DFT results

Calculations on gaseous PMe2(nPr) with PBE0-D3(BJ) yield a shortest P-C distance (centre to ligand) of 1.839 Å, a longest P-C distance (centre to ligand) of 1.847 Å, an intrinsic atomic orbital charge on the central P of 0.56 e and a Bader charge on the central P of 1.53 e.
Calculations on gaseous P(vinyl)⁻ (doublet, rearranged, anion of: vinylphosphorus) with ωB97X-D3(BJ) yield a shortest P-C distance of 1.777 Å.
Calculations on gaseous P(vinyl)3⁺ (doublet, cation of: trivinylphosphine) with ωB97X-D3(BJ) yield a shortest P-C distance (center to ligand) of 1.748 Å, a longest P-C distance (center to ligand) of 1.775 Å, a smallest C-P-C angle of 114 degrees and a largest C-P-C angle of 115 degrees.